Calculated properties

Compound; Symmetry; System; Method; Remark; Result; expt.
NbSiC2; P63mc; neutral C-on-Si antisite, 32-atom cell; DFT-r2SCAN; -; electronic density of states near the Fermi level (within about 0.4 eV) 0.362 states/eV per atom; -
L12 Pt3Cd; -; neutral platinum vacancy (V_Pt), supercell size: 32 atoms; DFT-PBEsol; -; electronic density of states near the Fermi level (within about 0.4 eV) 0.815 states/eV per atom; -
Co-Pt-Cu compound CoPtCu; P3m1, No. 156; (11-20) face, 6.6 Å slab; DFT-r2SCAN; -; magnetization M 0.79 μ_B/atom; -
tin antimonide (SnSb); I-4m2, No. 119; (100) face, 5.9 Å slab; DFT-r2SCAN; -; electronic density of states near the Fermi level (within about 0.2 eV) 0.452 states/eV per atom; -
La2CuO4; Cmce; neutral Cu vacancy, 28-atom cell; DFT-PBE; doubtful; electronic density of states near the Fermi level (within about 0.4 eV) 0.170 states/eV per atom; -
palladium telluride (PdTe2); P-3m1, No. 164; (10-10) face, 10.6 Å slab; RPBE; -; work function φ 4.74 eV; -
Si2GeO6; C222, No. 21; -; DFT-r2SCAN; -; V/N 14.5 Å³/atom; -
tetragonal perovskite PbTiO3; -; oxygen-site chlorine (Cl_O) (2-fold site), 1 in every 18 substituted; DFT-PBE; -; "total spin moment per cell 1 μB; largest atomic spin magnetic moment 0.166 μB"; -
In2Ga2As3Sb; R3m; (11-20) surface, 10.6 Å film; DFT-PBEsol; -; "average distance from each atom to its closest neighbor 2.532 angstrom; film thickness (nucleus to nucleus) 9.198 angstrom; minimum nearest-neighbour distance 2.419 angstrom"; -
BiAsSb2Se3Te3; Pm, No. 6; -; DFT-HSE06; doubtful: the step to a band edge, which was taken from another method's bands, may not hold here; computed VBM–CBM gap 0.42 eV; -
Pt2Si; I4/mmm; -; DFT-r2SCAN; -; "electronic density of states near the Fermi level (within about 0.2 eV) 0.234 states/eV per atom; avg. Fermi velocity vF 11.30 10⁵ m/s"; -
indium gallium phosphide (In2GaP3); P3m1, No. 156; (11-20) face, 6.1 Å slab; optB88-vdW; -; computed VBM–CBM gap 0.59 eV; -
α-cristobalite SiO2; P41212, No. 92; neutral copper interstitial (Cu_i), supercell size: 24 atoms; DFT-PBEsol; -; "computed widest band gap in the vicinity of the Fermi level 1.308 eV; computed occupied-unoccupied gap 0.000 eV"; undoped SiO2 (amorphous): band gap = 8.9 eV (approximate)
SnSi2CGe2; Cm; (010) surface, 5.5 Å film; DFT-PBE; -; work function φ 4.44 eV; -
WTaS2Se2; P3m1, No. 156; -; optB88-vdW; -; electronic density of states near the Fermi level (within about 0.4 eV) 0.355 states/eV per atom; -
Al; -; (11-20) surface slab, thickness ≈ 10 Å; RPBE; -; electronic density of states near the Fermi level (within about 0.2 eV) 0.499 states/eV per atom; -